- magnetoplumbite-type strontium hexagallate, electrons: hybrid DFT (HSE06) Seebeck coefficient at 300 K (doping 1e+18 per cm³) -334 μV/K, Seebeck coefficient at 300 K (doping 1e+19 per cm³) -152 μV/K, Seebeck coefficient at 300 K (doping 1e+20 per cm³) -42 μV/K
- Ba5Bi2O10 (space group Cc), holes: r2SCAN+SOC (remark: The holes are so heavy that they may hop rather than move in bands, which the calculation assumes) Seebeck coefficient at 300 K (doping 1e+18 per cm³) 765 μV/K, Seebeck coefficient at 300 K (doping 1e+19 per cm³) 567 μV/K, Seebeck coefficient at 300 K (doping 1e+20 per cm³) 368 μV/K, Seebeck coefficient at 300 K (doping 1e+21 per cm³) 165 μV/K
- η-N3Ta2 (space group Pnma, orthorhombic), electrons: HSE06+SOC Seebeck coefficient at 300 K (doping 1e+19 per cm³) 7 μV/K, Seebeck coefficient at 300 K (doping 1e+20 per cm³) 7 μV/K
- AlTi4N3 (space group P63/mmc), holes: HSE06+SOC Seebeck coefficient at 300 K (doping 1e+18 per cm³) 4 μV/K, Seebeck coefficient at 300 K (doping 1e+19 per cm³) 4 μV/K, Seebeck coefficient at 300 K (doping 1e+21 per cm³) 4 μV/K
- La2MgO6Sn (space group P2_1/c, monoclinic), electrons: r2SCAN+SOC Seebeck coefficient at 300 K (doping 1e+21 per cm³) -7 μV/K
- AlPSiSr2 (space group P2_1/m, monoclinic), holes: HSE06+SOC Seebeck coefficient at 300 K (doping 1e+21 per cm³) 18 μV/K
- stage-1 rubidium graphite, holes: r2SCAN+SOC (remark: The undoped crystal's own electrons and holes change the coefficient by 10 μV/K or more up to 10²¹ per cm³ at 300 K, up to 10²¹ at 600 K and up to 10²¹ at 900 K, and the second set's often at heavier doping and lower temperature too. Those values, of which some even have their sign reversed, hang on the overlap, and on giving electrons and holes the same relaxation time. r2SCAN can close a real gap. HSE06 gives these bands no gap) Seebeck coefficient at 300 K (doping 1e+18 per cm³) -7 μV/K, Seebeck coefficient at 300 K (doping 1e+19 per cm³) -7 μV/K, Seebeck coefficient at 300 K (doping 1e+20 per cm³) -7 μV/K
- C4H14Li2O12P4 (space group C2/c), holes: HSE06+SOC Seebeck coefficient at 300 K (doping 1e+18 per cm³) 699 μV/K, Seebeck coefficient at 300 K (doping 1e+19 per cm³) 501 μV/K, Seebeck coefficient at 300 K (doping 1e+20 per cm³) 305 μV/K, Seebeck coefficient at 300 K (doping 1e+21 per cm³) 117 μV/K
- Pb5Zr4TiO15 (space group Cm), holes: HSE06+SOC Seebeck coefficient at 300 K (doping 1e+18 per cm³) 510 μV/K, Seebeck coefficient at 300 K (doping 1e+19 per cm³) 316 μV/K, Seebeck coefficient at 300 K (doping 1e+20 per cm³) 152 μV/K, Seebeck coefficient at 300 K (doping 1e+21 per cm³) 50 μV/K
- antimony(III) telluride (Sb2Te3) (space group C2/m, monoclinic), holes: HSE06+SOC Seebeck coefficient at 300 K (doping 1e+21 per cm³) 28 μV/K
- alpha-lead(IV) oxide (space group Pbcn, orthorhombic), electrons: HSE06+SOC Seebeck coefficient at 300 K (doping 1e+18 per cm³) -209 μV/K, Seebeck coefficient at 300 K (doping 1e+19 per cm³) -70 μV/K
- LaNb3O9 (space group P2_1/m, monoclinic), holes: r2SCAN+SOC (remark: The holes are so heavy that they may hop rather than move in bands, which the calculation assumes) Seebeck coefficient at 300 K (doping 1e+21 per cm³) 196 μV/K
- Bi2Ca2SSr2 (space group I4/mmm, tetragonal), electrons: HSE06+SOC Seebeck coefficient at 300 K (doping 1e+18 per cm³) -361 μV/K, Seebeck coefficient at 300 K (doping 1e+19 per cm³) -176 μV/K, Seebeck coefficient at 300 K (doping 1e+20 per cm³) -53 μV/K
- potassium fluorotitanate (K2TiF6) (space group P6_3mc, hexagonal), holes: HSE06+SOC (remark: The holes are so heavy that they may hop rather than move in bands, which the calculation assumes) Seebeck coefficient at 300 K (doping 1e+18 per cm³) 831 μV/K, Seebeck coefficient at 300 K (doping 1e+19 per cm³) 632 μV/K, Seebeck coefficient at 300 K (doping 1e+20 per cm³) 434 μV/K, Seebeck coefficient at 300 K (doping 1e+21 per cm³) 239 μV/K
- CdMg4S5 (space group P3m1, trigonal), holes: r2SCAN+SOC Seebeck coefficient at 300 K (doping 1e+18 per cm³) 507 μV/K, Seebeck coefficient at 300 K (doping 1e+19 per cm³) 311 μV/K, Seebeck coefficient at 300 K (doping 1e+20 per cm³) 126 μV/K, Seebeck coefficient at 300 K (doping 1e+21 per cm³) 31 μV/K
- Ca3Ga5 (space group Cmcm, orthorhombic), holes: r2SCAN+SOC (remark: The undoped crystal's own electrons and holes change the coefficient by 10 μV/K or more up to 10²¹ per cm³ at 300 K, up to 10²¹ at 600 K and up to 10²¹ at 900 K, and the second set's often at heavier doping and lower temperature too. Those values hang on the overlap, and on giving electrons and holes the same relaxation time. r2SCAN can close a real gap. HSE06 gives these bands no gap) Seebeck coefficient at 300 K (doping 1e+20 per cm³) 4 μV/K
- BaCu2P4 (space group Fddd, orthorhombic), electrons: HSE06+SOC Seebeck coefficient at 300 K (doping 1e+18 per cm³) 0 μV/K